Formula; Space group; Case; Functional; Calculated band gap Eg [eV]; experiment
CsCl-type MnHg; Pm-3m, cubic; +3% equibiaxial strain in (111), other strain components zero; LDA; 0.00; unstrained MnHg (Pm-3m): band gap = 0 eV (metallic, no gap)
W5MoN6; Imm2, orthorhombic; under biaxial strain of +1.5% in the (001) plane; GGA-PBEsol; 0.00; -
MnCoPd3Pt3; Pmm2, orthorhombic; -; PW91; 0.00; -
Li2TaNbO6; R-3; -; PBE0@PBE; 5.50; -